Simulation summary

PW6B95-D3(BJ)//ωB97X-D3(BJ) run on pre-reaction complex of the gas-phase insertion CuCl + SiF2 → Cu(SiClF2), calculated as a singlet (remark: not checked against measurements) finished: enthalpy relative to the separated reactants at 298 K = -138.3 kJ mol⁻¹